DFT results

## ScCuSSe(100) slab (C2/m, #12), 18.6 Å thick film
DFT-r2SCAN results
ionization potential: 4.9 eV

## ScBiGa4Al2N8 (Pm, #6)
DFT-HSE06 results
volume: 12 Å³ per atom

## Ti3TaC2N2 (R-3m, #166)
DFT-PBEsol results
bulk modulus: 299 GPa

## intermetallic Ti6CuZn (P4/mmm, #123), neutral interstitial N (N_i), 32-atom host supercell
DFT-HSE06 results
density of states within about 0.4 eV of the Fermi level: 0.841 states/eV per atom

## Ca2BiSbO6 (R3, #146), Sn-on-Bi substitution (SnBi), 1/4 substitution
DFT-PBEsol results
net spin moment of the cell: 1 μB
largest spin moment on one atom: 0.167 μB

## cesium rubidium thallium chloride CsRbTlCl5 (Imm2, #44)
PET-MAD-S 1.6 (machine-learned potential) results
energy of mixing from Cs2TlCl5 and Rb2TlCl5 in the I4mm structure: 2.558 meV/atom

## V8Ru (I4/mmm), Nb substituting for V (next to 2 Ru and 6 V), 1 in 24
HSE12s results
remark: doubtful: the cells may differ in a second way, such as a distortion that only some of them made, so their differences needn't come from the stated change
density of states within about 0.4 eV of the Fermi level: 0.858 states/eV per atom

## Ti5VC3N3 (Pm, #6), P-on-N substitution (P_N) (next to 5 Ti and 1 V), 1/6 substitution
DFT-PBEsol results
density of states within about 0.4 eV of the Fermi level: 0.369 states/eV per atom

## intermetallic TiCu2 (Fd-3m, #227), Pd-on-Cu substitution (PdCu), 1/16 substitution
DFT-HSE06 results
density of states within about 0.4 eV of the Fermi level: 0.450 states/eV per atom
spin polarisation near the Fermi level: 9.12 %
net spin moment of the cell: 18.98 μB
largest spin moment on one atom: 1.686 μB

## A15 Mo3Al (Pm-3n, #223), Ti-on-Al substitution (TiAl), 1/8 substitution
r2SCAN+rVV10 results
substitution energy: 0.8 eV

## yttrium manganese sulfide Y2MnS4 (Cmc21, #36), O-on-S substitution (OS) (site 4 of 4), 1/16 substitution
DFT-PBEsol results
remark: not the ground state; doubtful: the moment doesn't fit the electron count, so bands are partly filled on this k-mesh
density of states within about 0.4 eV of the Fermi level: 0.190 states/eV per atom
spin polarisation near the Fermi level: 77.09 %
net spin moment of the cell: 19.8 μB
largest spin moment on one atom: 4.232 μB

## intermetallic Y3Ir2NiAl3(10-10) slab (P-62m, #189), 12.0 Å thick film
HSEsol results
density of states within about 0.2 eV of the Fermi level: 0.620 states/eV per atom

## intermetallic Y4Rh2Au(10-11) slab (R-3m, #166), 12.4 Å thick film
r2SCAN+SOC results
work function: 2.9 eV

## Ga2SbAs (Cmmm)
DFT-HSE06 results
theoretical band gap: 0.7 eV
measured: GaAs0.5Sb0.5 (alloy, F-43m): band gap 0.81 eV

## LaScB2O6 (R-3, #148), Y-on-La substitution (YLa), 1/4 substitution
r2SCAN-L results
remark: doubtful: it includes the strain energy of another functional's geometry
substitution energy: 0.1 eV

## intermetallic Sc4Cu5Ag (Amm2, #38)
MACE-MPA-0 (machine-learned potential) results
volume: 17 Å³ per atom